Within HSE, cubic intermetallic FeIr7 (#225) (at 5 GPa) (remark: not the ground state; doubtful) is found to have an average DOS within approximately ±0.2 eV of the Fermi level of 0.628 states/eV per atom. antiperovskite Ni3ZnC was studied in SCAN, where its average DOS within approximately ±0.2 eV of the Fermi level equals 0.912 states/eV per atom.